formula & symmetry & system & theory & remark & hole mass (harmonic mean over directions) [m_e] \\
\hline
tetragonal NaTaSO2 & P4/mmm & -1% equibiaxial strain in (110) & r2SCAN meta-GGA & doubtful & 0.530 \\
rhombohedral SiGe & R-3m & - & DFT (PBE) & - & 0.086 \\